Calculated properties

At the r²SCAN level, BiIn17Al6O36 in P1, no. 1 shows a formation energy of -2.16 eV/atom.
At the r²SCAN level, ordered NiSn0.75Si0.25 in P21/m, no. 11 shows a formation energy of -0.19 eV/atom.
According to r²SCAN, Cd8Zn8OSe7S8 in P1, no. 1 has a formation energy of -0.83 eV/atom.
According to r²SCAN, Li24CoNb7O28 in P1, no. 1 has a formation energy of -2.40 eV/atom.
At the r²SCAN level, Th2Zr3Si4 in P41212, no. 92 shows a formation energy of -0.91 eV/atom.
According to r²SCAN, Ti4Al3 in P6/mmm has a formation energy of -0.40 eV/atom.
At the r2SCAN+rVV10 level, HfSiP in P4/nmm shows a formation energy of -0.85 eV/atom.
According to r2SCAN+rVV10, Zn2SnS4 in I-4 has a formation energy of -0.73 eV/atom.
At the r²SCAN level, C40 niobium disilicide in P6222, no. 180 shows a formation energy of -0.54 eV/atom. In the lab, it shows a formation enthalpy of -138.2 kJ/mol.
According to HSE, Zn3BeS4 in R3m has a formation energy of -0.98 eV/atom.
At the r²SCAN level, YRhSi in Pnma, no. 62 shows a formation energy of -1.11 eV/atom.
According to r2SCAN+rVV10, Sc4TiCo5 in P4/mmm, no. 123 (NSP calculation) has a formation energy of -0.24 eV/atom.
According to r²SCAN, ScPd15Cu4 in P4/mmm has a formation energy of -0.22 eV/atom.
At the r2SCAN+rVV10 level, HgGa4As4Se in R3m, no. 160 shows a formation energy of -0.40 eV/atom.
According to r²SCAN, dihafnium silicide in P63/mmc, no. 194 has a formation energy of -0.49 eV/atom. When Hf2Si (I4/mcm) is measured, the formation enthalpy is -190 kJ/mol, or -0.65 eV/atom (298 K).
According to vdW-DF3-opt2, TaNbS4 in Pm has a formation energy of -1.14 eV/atom.
At the r²SCAN level, Sc5Ti3N8 in R-3m, no. 166 shows a formation energy of -2.09 eV/atom.
At the rev-vdW-DF2 level, Ca2Bi2Te5 in P-3m1, no. 164 shows a formation energy of -0.86 eV/atom.
At the r²SCAN level, RbBi4Se7 in C2/m, no. 12 shows a formation energy of -0.57 eV/atom.
At the r2SCAN+rVV10 level, In5Bi2Te in I4/mcm, no. 140 shows a formation energy of -0.05 eV/atom.
According to r²SCAN, Fe6CoGe in R-3m has a formation energy of -0.08 eV/atom.
At the r2SCAN+rVV10 level, CsPaO3 in Pm-3m shows a formation energy of -3.36 eV/atom.
At the r²SCAN level, La8Hf15NbIr16 in P-4m2, no. 115 shows a formation energy of -0.89 eV/atom.
At the r²SCAN level, AgCuCdSiS4 in Pc, no. 7 shows a formation energy of -0.61 eV/atom.